First-principles data

crystal, symmetry, case, functional, electron affinity (EA) [eV]
RuTlF6, R-3m, "(11-20) surface, 11.6 Å film", SCAN+rVV10, 6.78